Calculated properties

r²SCAN+rVV10 predicts that the reaction Mo(CO)6 → Mo(CO)5* + CO on β-phase Si₃N₄ (0001) facet with areal densities [Cl] = 6.0 nm⁻² and [NH] = 6.0 nm⁻² (surface cell area 1.50 nm²) has a product-state length of the newly formed Mo–Cl bond of 2.74 angstrom. r²SCAN+rVV10 gives the reaction Mo(CO)6 → Mo(CO)5* + CO on α-cristobalite SiO2(101) with 4.9 Cl per nm² (1.63 nm² cell) a product-state length of the newly formed Mo–Cl bond of 2.69 angstrom.